With HSE06 on r2SCAN geometries, we obtain for an O atom (bonded to 3 Ga; 2.53 Å from the defect) at an O vacancy (charge +2; the missing O was bonded to 2 Ga and 1 Zn; nearest metals Zn at 1.9 Å, Ga at 1.9 Å, Ga at 3.0 Å, Zn at 3.3 Å and Ga at 3.5 Å) in a-GaZnO (Ga:Zn = 2:1) (remark: such values missed their lab check; a learned potential made the glass) a ¹⁷O quadrupolar coupling constant C_Q of 6.57 MHz.
With G0W0@ωB97X-D3(BJ)//ωB97X-D3(BJ), we obtain for gaseous Hf(NMe2)3 (name: tris(dimethylamido)hafnium) (remark: not checked against measurements) a vertical ionization energy from occupied level 13 (counted from the HOMO, degenerate levels as one) of 26.9 eV, a vertical ionization energy from occupied level 14 (counted from the HOMO, degenerate levels as one) of 39.0 eV and a vertical ionization energy from occupied level 15 (counted from the HOMO, degenerate levels as one) of 39.3 eV.
Calculations on an ordered monolayer of the thiol C6H6S (R-SH → RS* + ½ H2, R = phenyl) on unmodified titanium (0001) (molecular coverage 3.85 nm⁻², 2 per periodic cell) with rev-vdW-DF2 (remark: not checked against measurements; r2SCAN+rVV10's magnetism here may be an artefact) yield a work function Φ of the uncoated substrate of 4.58 eV.
Calculations on the H-W pair (H_{i}–W_{Hf}) in ordered Hf0.5Zr0.5O2 (Pc, no. 7) (polar orthorhombic phase, Hf and Zr in alternate (001) planes, charge -1, spin 1, about C1 symmetry, nucleus: Zr with 7 O at 2.04 to 2.26 Å, 3.41 Å from the atom with the most spin) with HSE yield an integrated spin magnetization in the atom's Voronoi volume of 0.006 electrons, a PAW-sphere s spin population of the atom of 0.003 electrons and a d-orbital spin population in the atom's PAW sphere of 0.004 electrons.
With r²SCAN, we obtain for Na on Ga's site in wurtzite GaN (P63mc) (charge 0, Cs but nearly C3v symmetry, local vibrational mode: the 2nd highest of 4, mainly a stretch of N-Na, in a phonon gap) a fractional contribution to the kinetic energy of the mode from one nitrogen atom located 2.21 Å from the defect sodium of 0.68 and a mode kinetic energy fraction on the defect Na of 0.10.
Calculations on the reaction Ru(CH3C(O)CHC(CH2)O)(acac)(CO)2* → Ru(acac)(CO)2* + CH3C(O)CHC(CH2)O* on Al/Ru-terminated RuAl(110) (acac: acetylacetonate) with RPBE//rev-vdW-DF2 (remark: the barrier may be far too high, as the path may not begin at the reactant's lowest pose; the top lies below the separated reactants or products) yield a transition-state energy relative to the adsorbed reactant of -0.28 eV.
With r2SCAN+rVV10, we obtain for Pd_5/TiC(100) (clean surface) (lowest in energy among the flat-lying isomers) a shortest Pd-Pd distance in the cluster of 2.74 Å, a d_min(C_surf) of 1.97 Å, a Σq_Bader over the cluster atoms of -0.91 e, a net spin magnetization of the cluster by Hirshfeld partitioning of 0.0 μ_B and an adhesion energy relative to the free cluster frozen in its supported geometry (positive = bound) of 13.13 eV.
Calculations on an In atom (bonded to 5 O; to 6 O without the defect; 2.40 Å from the defect) at an O vacancy (charge +2; the missing O was bonded to 2 In and 1 Ga; nearest metals Ga at 2.1 Å, In at 2.2 Å, In at 2.4 Å, Ga at 2.9 Å and Ga at 3.4 Å) in amorphous In-Ga oxide (In:Ga = 1:2) with HSE06 on r2SCAN geometries (remark: such values missed their lab check, which had only other elements; a learned potential made the glass) yield a ¹¹⁵In NMR quadrupolar coupling parameter C_Q of 229 MHz.
Calculations on Si-site Mn at the (113) twin boundary in the C54 phase of TiSi2 (area per solute 0.72 nm², axis convention a < b < c) with RPBE (remark: not checked against measurements; the fracture surfaces are metastable; may depend strongly on the coverage) yield a Δ(2γ_int) per solute atom in the Rice-Wang model, solute at its most stable site on either fracture surface (negative = embrittling) of 0.59 eV.
With HSE, we obtain for a pair made of a vanadium-for-Si substitution and a F-for-C substitution in 4H-carborundum (4H polytype, charge -1, spin 3/2, on the hexagonal site of Si and the quasi-cubic site of C, about Cs symmetry, nucleus: F with 1 Si at 1.62 Å and 1 V at 1.97 Å, part of the defect, 1.97 Å from the atom with the most spin) (remark: in a test radical the isotropic part was over 25% off the all-electron value) a smallest-magnitude principal value of the ¹⁹F hyperfine tensor of -7.54 MHz, a principal fluorine-19 hyperfine coupling of intermediate magnitude of -14.1 MHz, a largest-magnitude ¹⁹F HFC tensor principal component of 53.0 MHz and a core-polarization contribution to the isotropic ¹⁹F hyperfine constant of -13.7 MHz.
Calculations on C2H2* dissociation to 2 CH* on the Co/Si termination of CoSi2(110) with harmonic transition-state theory on RPBE//rev-vdW-DF2 yield a decadic logarithm of the forward rate coefficient in s⁻¹ at 200 °C of -5.6, a decadic logarithm of the forward rate coefficient in s⁻¹ at 300 °C of -2.3, a decadic logarithm of the forward rate coefficient in s⁻¹ at 400 °C of 0.1, a log10 of the backward rate constant in site⁻¹ s⁻¹ at 300 °C and unit coverages of -1.0 and a reactive sticking coefficient at 300 °C (log10) of -2.6.
With transition-state theory on ωB97M-V//r2SCAN+rVV10, we obtain for the etch step *Y + *OH + HCl(g) + H2O(g) → *Y-Cl + H2O(g) + H2O(g) (HCl turning OH into H2O, with H2O as the proton's relay) on hydroxylated bixbyite Y2O3(111), with 3.1 bridging OH per nm² (surface area of 1.94 nm² per cell) (remark: not checked against measurements; a barrierless path may exist; a lower path may exist; the barrier may be largely the molecule's release from another site) a log10(k/s⁻¹) from the adsorbed state at 25 °C of 9.4, a log10(k/s⁻¹) from the adsorbed state at 250 °C of 10.4 and a log10(k/s⁻¹) from the adsorbed state at 600 °C of 11.0.
With r2SCAN ΔSCF on r2SCAN+rVV10 geometries, we obtain for a C atom (in a molecule with no bond to the surface; bonded to 3 H and Si; one of 6 alike) of intact adsorbed SiMe3(NHSiMe3) on bare MgO(100) (coverage 0.71 per nm²) (remark: its lab check passed, but had no case like this) a C 1s BE (vs. E_vac of the adsorbate-free surface, one-point calibration to experiment) of 288.83 eV.
With r2SCAN+rVV10, we obtain for a heterostructure of monolayer ZrS2 on polar monolayer CuGaP2Se6 (cells: √3×√3 on 1×1, rotation: 30°, strained to fit: polar layer, its dipole: toward ZrS2, its contact side: with Cu) (remark: not checked against measurements) an interlayer binding energy Eb of 17.76 meV/Å², a vertical distance between the nearest atomic planes of adjacent layers of 3.160 Å, an electrostatic potential difference (top vacuum minus bottom vacuum) of 0.223 V and an areal density of electrons transferred from the polar layer to ZrS2 of 4.14 ×10¹² cm⁻².
With HSE06 on r2SCAN geometries, we obtain for the P63mc phase of GaN incorporating 1.2×10²¹ Mn atoms per cm³ in place of 2.78% of its Ga atoms (without spin-orbit coupling, r2SCAN cell size and shape kept as before doping, periodically spaced neutral dopants, local point group 3m) (remark: not checked against measurements) a computed mean position of the second-lowest majority-spin Mn d level in the band gap above the VBM of 0.96 eV, a computed bottom of the second-lowest majority-spin Mn d level in the gap (above the valence band edge) of 0.96 eV, a computed top of the second-lowest majority-spin Mn d level in the gap (above the valence band edge) of 0.96 eV, an occupation of the second-lowest majority-spin Mn d level in the band gap of 100 % and a share on Mn of the second-lowest majority-spin Mn d level in the gap of 53 %.
With PBEsol ΔSCF on r2SCAN+rVV10 geometries, we obtain for an N atom (in C12H29N3Ta; bonded to 2 C and Ta) of the adsorbed product of the step O-H* + Ta(NtBu)(NEt2)3 → O-Ta(NtBu)(NEt2)2* + HNEt2 on amorphous InGaZnO4 bearing 6.9 OH groups per square nanometer (θ = 0.86 nm⁻²) (remark: its lab check passed, but had no case like this; one small patch, and a learned potential made the glass; the surface is metastable, as it has a lower form; the product may have lower forms) a N 1s BE (vs. E_vac of the adsorbate-free surface, one-point calibration to experiment) of 402.39 eV.
Calculations on the adsorbate cyclo[CH(SiCl3)CHCHCHCH] on a Ti5Si3(0001) slab with Si and Ti both in the terminating layer with rev-vdW-DF2 (remark: the program warned about an electronic state) yield a d(C_ads–Ti_surf), shortest of 2.10 Å, a d(H_ads–Ti_surf), shortest of 1.98 Å, a d(C_ads–Si_surf), shortest of 2.27 Å, a largest Cl-Si bond length inside the adsorbate of 2.05 Å, a silicon–carbon bond length in the adsorbate of 1.88 Å and a carbon–hydrogen bond length in the adsorbate of 1.15 Å.
Calculations on an In atom (bonded to 5 O; to 6 O without the defect; 2.74 Å from the defect) at interstitial H (charge +1; as a hydroxyl; nearest metals In at 2.5 Å, In at 2.6 Å, Zn at 2.6 Å, In at 2.7 Å and Zn at 2.7 Å) in a-In–Ga–Zn–O with cation ratio In:Ga:Zn = 5:1:3 with r²SCAN (remark: not checked against measurements; a learned potential made the glass; without the cell's charged background, about 0.2 eV higher per unit of positive charge; with the core hole its sign may differ) yield an In 1s binding energy shift without final-state effects, relative to the In average in the defect-free film of 0.65 eV and an In 1s binding energy shift in the initial-state approximation, relative to the same atom without the defect of 0.30 eV.
Calculations on the aqueous Ti–O cleavage intermediate of Ti(OH)3-OTi(OH)3 (cluster model for TiO2) with HF as the attacking reagent (1 further explicit water, etchant at 1 mol/L, a path on which the metal first binds the new group; at this point: with the bond whole and a new group other than water on the metal) with ωB97M-V/SMD//B3LYP-D4 yield a Ti-O WBO (bond to leaving group) of 0.69, an IAO partial charge of the central Ti of 1.52 e, an IAO atomic charge on the departing O atom of -0.74 e and a Ti-F WBO (newly formed bond) of 0.67.
Calculations on the Mg-F pair (Mg_{Ga}–F_{O}) in monoclinic gallia (charge +1, spin 1/2, on the O site with 3 Ga at a mean 1.91 Å and the Ga site with 6 O at a mean 2.00 Å, about C1 symmetry, nucleus: Mg with 5 O at 1.96 to 2.13 Å and 1 F at 2.11 Å, part of the defect, 2.13 Å from the atom with the most spin) with r2SCAN on HSE06 geometries yield a ²⁵Mg quadrupolar coupling constant CQ of -10.3 MHz and an integrated spin magnetization in the atom's Voronoi volume of -0.004 electrons.
With DD-r2SCAN, we obtain for the Sn-In pair (Sn_{Si}–In_{Si}) in c-elemental silicon (M_tot = 1 μ_B at q = 0, M_tot = 0 μ_B at q = -1) (remark: the pair isn't bound at some charges; such values missed their lab check) a relaxation energy in charge state 0, from the equilibrium geometry of charge state -1 of 0.12 eV, a mean number of phonons emitted (Huang–Rhys factor) on relaxing in charge state 0 from the charge -1 geometry of 5.5, an effective mode energy in charge state 0, one-dimensional 0/-1 configuration coordinate of 22 meV, a relaxation energy in charge state -1, from the equilibrium geometry of charge state 0 of 0.14 eV, a mean number of phonons emitted (Huang–Rhys factor) on relaxing in charge state -1 from the charge 0 geometry of 5.7 and an effective mode energy in charge state -1, one-dimensional 0/-1 configuration coordinate of 25 meV.
With r²SCAN, we obtain for the F-Ba pair (F_{i}–Ba_{Hf}) in m-hafnium dioxide (charge -1, on the O site with 3 Hf at 2.04 to 2.14 Å, atom: F with 3 Hf at 2.15 to 2.67 Å, 6 O at 2.26 to 2.75 Å and 1 Ba at 2.42 Å, part of the defect) a ground-state Bader charge of F of -0.80 e.
With r2SCAN+rVV10, we obtain for a gain peak (mostly the symmetric C-H stretch of CH3 bonded to N) in the infrared difference spectrum (after less before, reacting groups only, field normal to the surface, 20 cm-1 line width) of the step O-SiMe3* + ZrCp(NMe2)3 → O-Zr(C5H5)(NMe2)2* + SiMe3(NMe2) (earlier: SiMe3(NMe2) binds at O-H and loses NMe2 as HNMe2) on Q³ α-cristobalite SiO2(101) surface (4.9 SiOH nm⁻²) (in-plane cell area of 1.6 nm²) (remark: not checked against measurements; the product may have lower forms) a height-matched single-line IR intensity gained per simulation cell of 34 km/mol.
With HSE06-D3(BJ)//r2SCAN+rVV10, we obtain for the reaction C2H5* + H* → C2H6(g) (recombinative desorption) at two neighbouring top atoms (N-C2H5 and N-H) on H-passivated InN(000-1), except at the reaction site (0.75 ML H coverage, 1.30 nm² surface cell) (remark: r2SCAN+rVV10 missed its lab check on barriers; a spin crossing wasn't calculated; its electronic state is in doubt) an Ea of 4.04 eV and an Eb,rev referenced to the adsorbed products of 0.27 eV.
Calculations on the Ga-B pair (Ga_{As}–B_{Ga}) in cubic gallium(III) arsenide (charge +1, spin 1/2, about Cs symmetry, nucleus: As with 1 B at 2.14 Å and 3 Ga at 2.47 to 2.49 Å, 3.47 Å from the atom with the most spin, mean of 2 alike) with HSE (remark: probably depends on the cell's size; the isotropic part lacks core polarization; in a test radical the isotropic part was over 25% off the all-electron value) yield a ⁷⁵As isotropic hyperfine coupling constant a_iso of 17.9 MHz and an axial component T of the As-75 hyperfine tensor (A∥ = a_iso + 2T) of 4.11 MHz.
Calculations on AlP (F-43m) with Sn on 6.25% of the Al sites (1.5×10²¹ cm⁻³) (periodic array of neutral dopants, at the undoped r2SCAN lattice, no spin-orbit coupling) with LAK on r2SCAN geometries (remark: the same calculation in HSE06 missed its lab check) yield a m*_opt (undoped host, rigid bands, same electron concentration) of 0.484 m_e and a ħω_p (unscreened, undoped host in the RBA, equal electron density) of 2.08 eV.
With DD-PBE0 on HSE06 geometries, we obtain for a Pb-for-Zr substitution in monoclinic zirconium oxide (P21/c, no. 14) (charge +1, spin 1/2, about C1 symmetry, nucleus: Zr with 7 O at 2.06 to 2.28 Å, 2.13 Å from the atom with the most spin) a ⁹¹Zr nuclear quadrupole coupling constant (NQCC) of -22.1 MHz and an integrated spin magnetization in the atom's Voronoi volume of -0.007 electrons.
With r2SCAN+rVV10, we obtain for a Cl atom (in Cl2HSi; bonded to Si) of reacted SiHCl3 (split into Cl2HSi (on Al and N) and Cl (on Al)) on clean (10-10) surface of AlN (θ = 1.08 nm⁻²) (remark: other products may be lower) a chlorine–silicon bond length of 2.04 Å and a perpendicular height above the outermost heavy atom of the adsorbate-free substrate of 3.0 Å.
Calculations on a freestanding 2.29-nm-thick (110)-oriented thin film of osmium monosilicide (Pm-3m, no. 221) (number of atomic layers: 11, T: 300 K, transport axis: [1-10]) with r²SCAN (remark: not checked against measurements) yield a Sharvin conductance per unit width of 11.9 G₀/nm, an area-normalized ballistic conductance of 0.404 ×10¹⁵ S/m², a per-area ballistic conductance ratio (G/A)/(G/A)_bulk of 0.884 and a conductivity relative to bulk at the same constant relaxation time of 0.595.
With optB88-vdW//rev-vdW-DF2, we obtain for the reaction CoH(PF3)4* → Co(PF3)4* + H* on Co/Si-terminated CoSi(100) precovered with 20.5 Co per nm² (1.56 nm² cell) (remark: the same calculation in rev-vdW-DF2 missed its lab check on clean surfaces' barriers; it binds differently on the clean surface; the clean surface's value is doubtful) a ΔEa,app (covered − clean), with gas-phase reference states of -0.09 eV.
Calculations on a slab model of the orthorhombic Pca21 HfO2 (100) surface (free-standing, 6 cation layers) (c-axis polarization, clean 1×2 cell, 2 substitutional Dy on Hf and 1 O vacancy per 51 Å² cell, dopants at mid-thickness) with PBEsol on r2SCAN+rVV10 geometries (remark: not checked against measurements; the doped film is only metastable; includes a rearrangement of a face) yield a solution energy per Dy, taking up bixbyite Dy2O3 and giving off monoclinic HfO2 of 0.616 eV per Dy and a magnitude of the dopant-induced change in the vacuum potential step across the slab of 0.38 eV.
Calculations on the reaction Ni(acac)2* → Ni(acac)* + acac* on Al-terminated NiAl(100) (acac: acetylacetonate) with RPBE//rev-vdW-DF2 yield a transition-state energy relative to the adsorbed reactant of 0.35 eV and a transition-state energy relative to the gas-phase reactant of -3.41 eV.